Computed values

1. amorphous phase of InGaZnO4 (3 K/ps quench), O atom (bonded to 2 In and 1 Zn; 3.59 Å from the defect) at an O vacancy (charge 0; the missing O was bonded to 2 In and 1 Zn; nearest metals In at 1.8 Å, In at 1.9 Å, Zn at 2.0 Å, Ga at 3.0 Å and Zn at 3.4 Å): r2SCAN (remark: such values missed their lab check; a learned potential made the glass; the sign means little, as η is near 1) C_Q(¹⁷O) 4.80 MHz, η (EFG) 0.95